{"compound": "Ca-Gd-Ni-Sn compound CaGd2Ni2Sn7", "space_group": "Cmmm, No. 65", "system": "(151) surface", "method": "RPBE", "adsorption energy of H by RPBE [eV]": -0.07}
{"compound": "Sc2FeRh5B2", "space_group": "P4/mbm", "system": "(311) surface, slab: large", "method": "RPBE", "adsorption energy of H by RPBE [eV]": -0.70, "adsorption energy of S by RPBE [eV]": -2.39, "adsorption energy of H less that of S by RPBE [eV]": 1.69}
{"compound": "La3ZnO (lanthanum zinc oxide)", "space_group": "Imma, No. 74", "system": "(101) surface", "method": "RPBE", "adsorption energy of H by RPBE [eV]": -0.61}
{"compound": "ScNb3C4 (scandium niobium carbide)", "space_group": "Cmmm, No. 65", "system": "(201) surface", "method": "RPBE", "adsorption energy of H by RPBE [eV]": -0.17, "adsorption energy of OH by RPBE [eV]": 0.072, "adsorption energy of H less that of OH by RPBE [eV]": -0.24}
{"compound": "Sc-W-Ru compound Sc2WRu3", "space_group": "Cmmm, No. 65", "system": "(010) surface", "method": "RPBE", "adsorption energy of H by RPBE [eV]": -0.95, "adsorption energy of CO by RPBE [eV]": -2.235, "adsorption energy of H less that of CO by RPBE [eV]": 1.29}
{"compound": "TbRhH3", "space_group": "Cmcm", "system": "(010) surface", "method": "RPBE", "adsorption energy of H by RPBE [eV]": 0.63}
{"compound": "Fe3Ni20B6 (iron nickel boride)", "space_group": "Fm-3m, No. 225", "system": "(111) surface", "method": "RPBE", "adsorption energy of H by RPBE [eV]": -0.49, "adsorption energy of O by RPBE [eV]": -0.10, "adsorption energy of H less that of O by RPBE [eV]": -0.39}
{"compound": "Ga8As7N (110)", "space_group": "F-43m, No. 216", "method": "RPBE", "adsorption energy of H by RPBE [eV]": -0.59}
{"compound": "VMn3P4 (vanadium manganese phosphide)", "space_group": "Pm, No. 6", "system": "(101) surface", "method": "RPBE", "adsorption energy of H by RPBE [eV]": -0.14, "adsorption energy of Cl by RPBE [eV]": -0.52, "adsorption energy of H less that of Cl by RPBE [eV]": 0.38}
{"compound": "Zr4Zn2O (zirconium zinc oxide)", "space_group": "C2/m, No. 12", "system": "(31-1) surface", "method": "RPBE", "adsorption energy of H by RPBE [eV]": -0.98}
{"compound": "chalcopyrite AlGaAs2", "space_group": "I-42d, No. 122", "method": "RPBE", "adsorption energy of H by RPBE [eV]": 0.76}
{"compound": "η-carbide Ni2W4C (111)", "method": "RPBE", "adsorption energy of H by RPBE [eV]": -0.75}
{"compound": "Ti3Sn", "space_group": "Cmcm", "system": "(010) surface", "method": "RPBE", "adsorption energy of H by RPBE [eV]": -0.90}
{"compound": "SrV3O6 (strontium vanadium oxide)", "space_group": "Immm, No. 71", "system": "(110) surface", "method": "RPBE", "remark": "relaxed again to an a axis 7% longer than its try's", "adsorption energy of H by RPBE [eV]": 0.30}
{"compound": "Hf2Se", "space_group": "P63/mmc", "system": "(0001) surface", "method": "RPBE", "adsorption energy of H by RPBE [eV]": -1.00, "adsorption energy of S by RPBE [eV]": -2.45, "adsorption energy of H less that of S by RPBE [eV]": 1.46}
{"compound": "La-Pt-Al compound La2Pt6Al", "space_group": "R-3m, No. 166", "system": "(0001) surface", "method": "RPBE", "adsorption energy of H by RPBE [eV]": -0.92}
{"compound": "Dy-Pd-Ga compound DyPd2Ga", "space_group": "Pnma, No. 62", "system": "(101) surface", "method": "RPBE", "adsorption energy of H by RPBE [eV]": -0.41}
{"compound": "Mo5Mn6Si8 (molybdenum manganese silicide)", "space_group": "Pnma, No. 62", "system": "(100) surface", "method": "RPBE", "adsorption energy of H by RPBE [eV]": -0.67}
{"compound": "SrMgAg2", "space_group": "Pmma", "system": "(001) surface", "method": "RPBE", "adsorption energy of H by RPBE [eV]": -0.187, "adsorption energy of CO by RPBE [eV]": -0.48, "adsorption energy of H less that of CO by RPBE [eV]": 0.30}
{"compound": "Ti-Mo-Au compound Ti2MoAu", "space_group": "Fm-3m, No. 225", "system": "(110) surface, slab: large", "method": "RPBE", "adsorption energy of H by RPBE [eV]": -0.91, "adsorption energy of OH by RPBE [eV]": -1.629, "adsorption energy of H less that of OH by RPBE [eV]": 0.72}
{"compound": "W2Si (tungsten silicide)", "space_group": "Fddd, No. 70", "method": "RPBE", "adsorption energy of H by RPBE [eV]": -0.67, "adsorption energy of OH by RPBE [eV]": -1.175, "adsorption energy of H less that of OH by RPBE [eV]": 0.51}
{"compound": "Mn-Ir compound MnIr2", "space_group": "Cm, No. 8", "system": "(20-1) surface", "method": "RPBE", "adsorption energy of H by RPBE [eV]": -0.637}
{"compound": "beta1-InMg3 (0001)", "method": "RPBE", "adsorption energy of H by RPBE [eV]": -0.06, "adsorption energy of OH by RPBE [eV]": -1.59, "adsorption energy of H less that of OH by RPBE [eV]": 1.54}
{"compound": "SrRuO4", "space_group": "I41/a", "system": "(001) surface", "method": "RPBE", "remark": "relaxed again to a volume 10% larger than its try's", "adsorption energy of H by RPBE [eV]": -0.81, "adsorption energy of S by RPBE [eV]": -0.05, "adsorption energy of H less that of S by RPBE [eV]": -0.76}